{"formula": "non-crystalline InGaZnO4 formed by cooling at 270 kelvin per picosecond", "case": "O atom (bonded to 1 In, 2 Ga and 1 Zn at 1.87 to 2.23 Å), defect-free, quenched sample 5", "xc": "HSE06 on r2SCAN geometries", "remark": "such values missed their lab check; a learned potential made the glass", "C_Q (e²qQ/h) of ¹⁷O [MHz]": 2.87}